First-principles data

| Formula | Symmetry | System | Theory | Remark | Result |
|---|---|---|---|---|---|
| CH2CCH2 adsorbed on Si-terminated IrSi(011) (axes b < a < c) precovered with 15.3 Si per nm² | - | 1.57 nm² cell | rev-vdW-DF2 | this method missed its lab check on clean surfaces; the surface itself rearranges; the layer is metastable | adsorption energy E_ads (negative = bound) -2.47 eV; E_ads − E_ads(clean surface), positive if weaker -0.57 eV |
| InGaZnO4 (amorphous) | - | In atom (bonded to 5 O; 2.64 Å from the defect) at an O vacancy holding two H (charge 0; as one H on metal and a hydroxyl; the missing O was bonded to 3 In; nearest metals In at 2.0 Å, In at 2.2 Å, In at 2.3 Å, Zn at 3.0 Å and In at 3.2 Å) | r²SCAN | not checked against measurements; a learned potential made the glass; includes a lasting rearrangement of the glass; with the core hole its sign may differ | initial-state chemical shift of the In 1s binding energy from its mean in the defect-free film 0.12 eV; defect-induced initial-state shift in the In 1s binding energy of the same atom 0.29 eV |
| hydroxylated rutile SnO2(110), with 4.7 terminal OH and 4.7 bridging OH per nm² | - | ordered monolayer of the aminosilane C12H29NSi (O-H* + R-SiMe2(NMe2) → O-SiMe2R* + HNMe2, R = octyl), 2.33 molecules per nm², 1 per cell | rev-vdW-DF2 | this kind of calculation missed its lab check; sensitive to the slab's thickness; such changes were mostly too negative | work function shift ΔΦ on coating (vacuum-level step, excluding band bending) -0.25 eV |
| monoclinic Ga2O3 | - | substitutional As on the Ga site, at the Ga site with 6 O neighbors (average distance 2.00 Å), spin moment 1 μB in the +1 charge state and 0 μB in the 0 charge state, with the +1 charge state in a metastable structure | HSE | one charge is never the lowest (negative U); from an extrapolated curve; such barriers missed their lab check, and real ones can be far lower | classical electron-capture energy barrier from the crossing of the configuration-coordinate curves, initial charge +1 0.02 eV |
| gas-phase dissociative electron attachment e⁻ + PMe2(NiPr2) → PMe2⁻ + NiPr2 | - | - | r2SCAN-D4//ωB97X-D3(BJ) | not checked against measurements | thermodynamic energy threshold E_thr at 0 K 2.10 eV |
| Si–O bond cleavage in SiF3-OSi(OH)3 (a cluster model of SiO2) by H3PO4 together with H3O⁺ in aqueous solution | - | reactants plus 3 explicit H2O, preformed etchant complex conc. 1 M, associative mechanism | r2SCAN-D4/SMD//B3LYP-D4 | this method missed its lab check; the change with temperature is unreliable | log10 k (Eyring, per bond, k in s⁻¹, 80 °C, 1 M preassociated etchant) 2.7; log10 k (Eyring, per bond, k in s⁻¹, 160 °C, 1 M preassociated etchant) 2.3 |
| chlorine loss from adsorbed Ti(CH3)Cl3 (Ti(CH3)Cl3* → Ti(CH3)Cl2* + Cl*) on the Si-terminated C54-TiSi2(111) slab carrying 3.7 preadsorbed N(CH3)2/nm² | - | simulation cell of 1.36 nm² in the surface plane | harmonic transition-state theory on r2SCAN+rVV10//rev-vdW-DF2 | the same calculation in rev-vdW-DF2 missed its lab check on clean surfaces' barriers; the barrier may be far too high, as the path may not begin at the reactant's lowest pose; the saddle has no imaginary mode on a rigid slab; the surface itself rearranges; the layer rearranges into a higher form than its reference, and a lower one may exist; may be too fast, as any rise to the separated fragments isn't counted | log10 of the forward rate constant in s⁻¹ at 200 °C -3.7; log10 of the forward rate constant in s⁻¹ at 300 °C -1.2; log10 of the forward rate constant in s⁻¹ at 400 °C 0.5; common logarithm of the reaction probability per surface collision from the gas phase at 300 °C, layer blocking not included -12.4 |
| mono-F-terminated Si(110), one F per top-layer Si | - | etch step (*Si)SiF3 + Br(g) → *Si• + SiBrF3(g) (Br• breaking the last Si-Si back bond; once the site has reacted with 2 F2), lateral cell area of 1.25 nm² | transition-state theory on HSE06-D3(BJ)//r2SCAN+rVV10 | this method missed its lab check on barriers; a lower path may exist; semilocal DFT tends to lower or remove radicals' barriers; without the halogen atom's spin-orbit coupling | lg(r/s⁻¹) per free surface site at 25 °C, starting from the gas at a pressure of 1 Torr -5.2; lg(r/s⁻¹) per free surface site at 250 °C, starting from the gas at a pressure of 1 Torr -1.2; lg(r/s⁻¹) per free surface site at 600 °C, starting from the gas at a pressure of 1 Torr 1.0 |
| OH-terminated m-HfO2(-111) (terminal OH: 2.3 nm⁻², bridging OH: 2.3 nm⁻²) | - | N atom (in C4H12N2Sb; bonded to 2 C and Sb, and to Hf of the surface; one of 2 alike) of the adsorbed product of the step O-H* + Sb(NMe2)3 → O-Sb(NMe2)2* + HNMe2, adsorbate coverage of 0.76 per nm² | r2SCAN ΔSCF on r2SCAN+rVV10 geometries | not checked against measurements; the product may have lower forms; less sure, as electrons probably drifted into a level that the hole pulls down | core-level N 1s binding-energy shift (relative to N bonded to 2 C and Sb in gaseous Sb(NMe2)3) 0.54 eV; final-state (screening) part of the N 1s shift (relative to N bonded to 2 C and Sb in gaseous Sb(NMe2)3) -1.14 eV |
| amorphous phase of GeSe2 | - | one Xe atom, in the limiting constriction of one cell, whose centre lies 2.5 Å from the nearest atom of the undistorted network, shortest contact 3.16 Å for Xe···Se | rev-vdW-DF2 on r2SCAN+rVV10 geometries | not checked against measurements; a learned potential made the glass; the top is approximate, as no saddle converged | permeation barrier (highest point on the lowest-barrier path through the glass, relative to the free gas) 1.27 eV; diffusion barrier (highest point on the lowest-barrier path through the glass, relative to the lowest-energy site) 1.53 eV |
| the reaction Co(CH2CHCH2)(CO)3(g) + 2 SiH3N(CH3)2(g) → CoSi2(s) + 5/2 C2H2(g) + 2 HCN(g) + 3 CO(g) + 8 H2(g) | - | - | r2SCAN+rVV10//rev-vdW-DF2 | this method missed its lab check, putting depositions too far uphill | E_elec(products) − E_elec(reactants) 12.90 eV; reaction free energy at 200 °C with each gas at 1 bar 3.38 eV; reaction free energy at 300 °C with each gas at 1 bar 1.74 eV; reaction free energy at 400 °C with each gas at 1 bar 0.09 eV |
| zinc-blende BP | #216 | W at an interstitial site | r2SCAN with HSE06 band edges | a lower state may be missing; unreliable, as a larger cell changes the relaxation energy greatly | dFC (electron capture, initial charge state +1) 0.33 eV |